DFT results

- VMoS₂Se₂ (P3m1, No. 156), phosphorus replacing selenium (next to 3 Mo), 1 in every 8 substituted: PBE+D3(BJ) a 3.216 Å, c-axis lattice parameter 11.95 Å, average distance from the dopant site to its 3 nearest neighbors 2.419 Å, change in cell volume per atom -1.906 %